Computed values

monoclinic As4 Cs3 O8 Rb1 (Pm) | SCAN (remark: doubtful: it includes the strain energy of another functional's geometry) | ΔE_mix vs. Pbcm RbAsO2 and Pbcm CsAsO2: 4.290 meV/atom